First-principles data

## ordered Mg<sub>0.75</sub>Cd<sub>0.25</sub>Te [P-43m, #215], Cr at the Mg position, alloy with ordered site occupancies
DD-RSH-CAM results
distance from the Cr atom to its nearest neighbour, Te (charge +1): 2.71 Å
displacement of the Cr atom from the lattice site (charge +1): 0.10 Å
distance from the Cr atom to its nearest neighbour, Te (charge 0): 2.79 Å
displacement of the Cr atom from the lattice site (charge 0): 0.01 Å
distance from the Cr atom to its nearest neighbour, Te (charge -1): 2.81 Å
displacement of the Cr atom from the lattice site (charge -1): 0.01 Å